First-principles data

tetragonal ordered Mg0.5Hg0.5PbAs2 (#82), (001) in-plane biaxial strain of +0.5% by r2SCAN meta-GGA -> cell parameter a 6.225 Å, unit-cell edge length c 12.30 Å, mass density 6.544 g cm⁻³, average nearest-neighbor distance 2.656 Å, min. As–1NN distance 2.626 Å, longest As–X distance (X = first-shell neighbor) 2.726 Å
MoNi3 (R-3m) by r2SCAN meta-GGA -> density of electronic states g(E) within roughly 0.2 eV on either side of the Fermi level 1.258 states/eV per atom, mean Fermi speed 3.105 10⁵ m/s, spin polarization P close to the Fermi level -49.88 %, largest atomic spin magnetic moment 0.712 μB
orthorhombic IrBaK2O5 (#71), under an applied pressure of 4 GPa by BLYP -> density of electronic states g(E) within roughly 0.2 eV on either side of the Fermi level 0.666 states/eV per atom
cubic Ni3LiC (#221) by PBEsol+SOC -> magnetic moment 0.1 μB per atom
TaZrSTe3 (P3m1) by r2SCAN+rVV10 -> C33 38.95 GPa, C44 14.44 GPa, Poisson's ratio from the Hill-averaged bulk and shear moduli 0.224
monoclinic Cd3S2Te (#9) by MACE-MPA-0+D3(BJ) (machine-learned potential) -> ΔEf -0.6 eV atom⁻¹
tetragonal InFe6Ge (#123) by DFT (PBEsol) -> ΔEf 0.0 eV atom⁻¹
rhombohedral ordered Si0.5Ge0.5SbSe3 (#148), R-3 atomic arrangement with 100% mixed pairs by r2SCAN+D3(BJ) -> average volume per atom 27 Å^3/atom